Simulation summary

Mg₃S₂Se (space group P31m) by PBE+D3(BJ) -> calculated band gap 3.0 eV
Ni₂PdPt (space group Pmmm), neutral interstitial H atom (Hᵢ), 32-atom cell, from the pure elements by SevenNet-0 (machine-learned potential) -> defect formation energy -0.3 eV
SnSrP (space group P4/nmm), neutral missing P atom (v(P)), 24-atom cell, from the pure elements by DFT (r2SCAN) (remark: doubtful: it includes the strain energy of another functional's geometry) -> defect formation energy 1.2 eV
InLa₃N (space group P4/mmm), Bi at the In position (Bi(In)), under -1.2% of biaxial strain in the (001) plane, 16.7% Bi by DFT (PBE) -> density of states within about 0.4 eV of the Fermi energy 0.527 states/eV per atom
Si₃Sn₂Ge (space group Cm) by DFT (r2SCAN) -> harmonic mean of the directional hole effective masses 0.122 m0
1T-HfS₂, 2D sheet, 3 layers by optB86b-vdW -> IP 6.4 eV
ZrHfCo₄Ge₄ (space group Cmmm) by DFT-LDA -> density of states within about 0.4 eV of the Fermi energy 0.682 states/eV per atom
TiWPd2Si4 (space group P4/mmm) by rev-vdW-DF2 -> density of states within about 0.4 eV of the Fermi energy 0.494 states/eV per atom
GaInSSe (space group R3m), 2D sheet, 1 layer by PBE+D3 (remark: doubtful) -> CBM depth below vacuum 4.0 eV
In₄HgZnS₈ (space group F4̄3m) by revPBE -> calculated band gap 0.7 eV
Mg3Sn (space group P63/mmc), (0001) surface, 7.8 Å film by DFT (PBE) -> work function Φ 3.3 eV
AlLiS₂ (112̄0) (space group R3m), 7.6 Å film by HSE06@PBE -> calculated minimum direct band gap 3.664 eV
half-Heusler MnNiSb (110), 8.2 Å film by SevenNet-l3i5 (machine-learned potential) -> γ_surf 1.2 J/m^2
W₂Nb₂SSe₇ (space group P3m1), neutral missing Se atom (v(Se)) (site 4 of 7), 48-atom cell by GFN1-xTB (tight binding) -> density of states within about 0.4 eV of the Fermi energy 0.584 states/eV per atom
ferroelectric orthorhombic ZrO₂ (100), 7.9 Å film by HSE06@PBE -> IP 8.5 eV
SiCO₄ (010) (space group Cc), 3.9 Å film by DFT (PBE) -> CBM depth below vacuum 2.2 eV
PtNiCoSi₆ (space group Imm2) by DFT (PBEsol) -> mass density 6.478 g/cm³, mean nearest-neighbour (NN) spacing 2.326 Å, a 3.844 Å, b 5.570 Å, c lattice constant 11.52 Å, mean interatomic distance between nickel and its 8 nearest neighbouring atoms 2.344 Å
PbSnTe2 (space group C2/m) by DFT (PBE) -> calculated minimum direct band gap 0.377 eV
Heusler TiRu2Al (space group Fm-3m), (110) surface, 17.0 Å film by DFT (PBEsol) -> γ_surf 2.5 J/m^2
ScYBa₂Se₅ (space group Cmc2₁) by hybrid DFT (HSE06) -> calculated band gap 2.4 eV
BeCl₂ (space group P3̄m1), 2D sheet, 2 layers by r2SCAN+D4 -> IP 8.0 eV
SnO (space group Pmn2₁), 2D sheet, 3 layers by GLLB-SC (remark: doubtful) -> harmonic mean of the directional hole effective masses 3.146 m0
Ru₃ScC (space group Pm3̄m) by DFT (r2SCAN) (remark: doubtful) -> density of states within about 0.4 eV of the Fermi energy 0.604 states/eV per atom
ordered Ta₀.₅Nb₀.₅Ru (110) (space group P4/mmm), 4.3 Å film by DFT (PBE) -> work function Φ 4.3 eV